DFT results

Formula & Space group & Case & experiment & Theory & Remark & Result \\
\hline
Sc2InH2 & I4/mmm & - & - & r2SCAN meta-GGA & - & ρ(300 K) 20.5 uOhm cm \\
CrB-type CaSi & Cmcm & - & - & r2SCAN meta-GGA & - & smallest principal value of the plasma frequency tensor 1.93 eV; largest principal plasma frequency 3.32 eV; RMS Fermi velocity v_F,rms 4.33 10⁵ m/s; ρ × λ 31.0 10⁻¹⁶ Ω m²; ρλ figure of merit along the optimum axis 22.0 10⁻¹⁶ Ω m²; resistivity scaling figure of merit ρ_0 × λ (worst axis) 51.8 10⁻¹⁶ Ω m² \\
β-BaB2O4 & - & - & - & r2SCAN meta-GGA & without LO-TO splitting & highest optical phonon frequency at Γ 1548 1/cm \\
Nb3Se2 & I4/mmm & - & - & optB86b-vdW & - & crystallographic density D_x 7.45 g/cm3; electronic density of states at the Fermi level N(E_F) 0.41 per eV per atom \\
Sr2SiS4 & P2_1 & - & - & r2SCAN meta-GGA & - & ε(0) 13.9 \\
Na2AuAs & Cmcm & - & - & HSE06 hybrid DFT & - & calculated band-gap energy 0.80 eV \\
AcNi2 & I4_1/amd & - & - & r2SCAN meta-GGA & - & crystallographic density D_x 9.32 g/cm3; ΔE vs. competing phases 8 meV per atom; E_coh 4.48 eV per atom; electronic density of states at the Fermi level N(E_F) 0.87 per eV per atom \\
ReTcP & Pnma & - & - & r2SCAN meta-GGA & - & spectral width of the hyperbolic region 0.00 eV; chroma C* 5; CIE 1976 lightness (L*) 78; CIELAB a* 5; b* -2; lowest plasma energy ħω_p over all polarisations 3.62 eV \\
TlSmSe2 & R-3m & temperature: 300, carriers: holes, doping: 19 & - & r2SCAN's bands with HSE06's correction to the gap (with spin-orbit coupling) & 4f levels left out & calculated fundamental gap including spin–orbit effects 1.64 eV \\
CaCu2Si2 & I4/mmm & - & - & DFT (PBEsol) & - & fully quasi-harmonic average linear thermal expansivity at 300 K using the PBEsol functional 14.2 ppm/°C; PBEsol thermal expansion mode cancellation ratio −α_neg/α_pos at 300 K 0.0 % \\
TiNbSbO6 & P2_1/c & - & - & r2SCAN meta-GGA & - & net magnetization 0.00 μB/atom \\
PuCo3B2 & P6/mmm & - & - & r2SCAN meta-GGA & - & formation energy from the elements -0.33 eV per atom \\
Rb2TlInBr6 & Fm-3m & - & - & r2SCAN+rVV10 & - & volume 37.6 A^3/atom \\
SrBe2As2 & P-3m1 & temperature: 300, grain: 50 & - & Boltzmann equation in PET-MAD, on a structure that the potential relaxed and DFT didn't & - & MLIP-BTE ⟨κ_lat⟩ at 300 K 18.83 W/mK; MLIP-BTE lattice thermal conductivity κ_L in the best-conducting direction at 300 K 21.77 W/mK; lowest principal lattice thermal conductivity (LTC) at 300 K from a phonon BTE calculation with a machine learning potential (MLP) 12.96 W/mK; ratio of κ_L along the most conductive direction to that along the least conductive at 300 K (Boltzmann transport, ML interatomic potential) 1.68; average lattice thermal conductivity without isotope scattering at 300 K from the Boltzmann transport equation with a machine-learned interatomic potential 19.02 W/mK; mean relative phonon linewidth at 300 K (BTE, machine-learning potential) 0.8 % \\
PbMo2O6 & Fm-3m & wavelength: 633, thickness: 10 & - & PBEsol, for the best-conducting or the mean polarisation & - & lowest plasmon energy ħω_p (highest-conductivity or averaged polarization) 1.89 eV \\
Zn2P2S6 & C2/m & - & optical gap = 3.4 eV & HSE06+D3 & - & calculated band-gap energy 3.30 eV \\